Calculated properties

MgPdPt in Pm, no. 6 was studied in r²SCAN, where its reflectance at a wavelength of 450 nm equals 55 %, its reflectance at a wavelength of 550 nm equals 60 %, its reflectance at a wavelength of 633 nm equals 66 % and its reflectance at a wavelength of 650 nm equals 67 %.
Y<sub>4</sub>RhSn<sub>8</sub> in Pmm2, no. 25 was studied in r²SCAN, where its reflectance at a wavelength of 450 nm equals 50 %, its reflectance at a wavelength of 550 nm equals 53 %, its reflectance at a wavelength of 633 nm equals 53 % and its reflectance at a wavelength of 650 nm equals 53 %.
Sc<sub>3</sub>Ni<sub>4</sub>Sn<sub>2</sub> in P-3m1, no. 164 was studied in r²SCAN, where its reflectance at a wavelength of 450 nm equals 45 %, its reflectance at a wavelength of 550 nm equals 42 %, its reflectance at a wavelength of 633 nm equals 48 % and its reflectance at a wavelength of 650 nm equals 49 %.
Within r²SCAN, Pd<sub>3</sub>Pt<sub>4</sub>Ge in I4/mmm, no. 139 is found to have a reflectance at a wavelength of 450 nm of 61 %, a reflectance at a wavelength of 550 nm of 67 %, a reflectance at a wavelength of 633 nm of 72 % and a reflectance at a wavelength of 650 nm of 72 %.
Within r²SCAN, Zr<sub>3</sub>Pd<sub>2</sub>Pt in P2<sub>1</sub>/m, no. 11 is found to have a reflectance at a wavelength of 450 nm of 43 %, a reflectance at a wavelength of 550 nm of 51 %, a reflectance at a wavelength of 633 nm of 56 % and a reflectance at a wavelength of 650 nm of 56 %.
Within r²SCAN, TaVW in Imma, no. 74 is found to have a reflectance at a wavelength of 450 nm of 62 %, a reflectance at a wavelength of 550 nm of 62 %, a reflectance at a wavelength of 633 nm of 60 % and a reflectance at a wavelength of 650 nm of 59 %.
Within r²SCAN, LaMnNiC2 in I-4m2 is found to have a reflectance at a wavelength of 450 nm of 47 %, a reflectance at a wavelength of 550 nm of 51 %, a reflectance at a wavelength of 633 nm of 49 % and a reflectance at a wavelength of 650 nm of 50 %.
Within r²SCAN, NiRhPt<sub>2</sub> in P4/mmm, no. 123 is found to have a reflectance at a wavelength of 450 nm of 73 %, a reflectance at a wavelength of 550 nm of 74 %, a reflectance at a wavelength of 633 nm of 77 % and a reflectance at a wavelength of 650 nm of 77 %.
Within r²SCAN, MoNiSi in Pnma, no. 62 is found to have a reflectance at a wavelength of 450 nm of 49 %, a reflectance at a wavelength of 550 nm of 54 %, a reflectance at a wavelength of 633 nm of 54 % and a reflectance at a wavelength of 650 nm of 55 %.
Within r²SCAN, Ba<sub>2</sub>Ag<sub>3</sub>In<sub>2</sub> in Cmcm, no. 63 is found to have a reflectance at a wavelength of 450 nm of 56 %, a reflectance at a wavelength of 550 nm of 55 %, a reflectance at a wavelength of 633 nm of 55 % and a reflectance at a wavelength of 650 nm of 54 %.
Hf<sub>2</sub>Cu<sub>3</sub>Ga<sub>4</sub> in Cmce, no. 64 was studied in r²SCAN, where its reflectance at a wavelength of 450 nm equals 47 %, its reflectance at a wavelength of 550 nm equals 52 %, its reflectance at a wavelength of 633 nm equals 57 % and its reflectance at a wavelength of 650 nm equals 58 %.
AuInSn in Pnma, no. 62 was studied in r²SCAN, where its reflectance at a wavelength of 450 nm equals 68 %, its reflectance at a wavelength of 550 nm equals 77 %, its reflectance at a wavelength of 633 nm equals 75 % and its reflectance at a wavelength of 650 nm equals 74 %.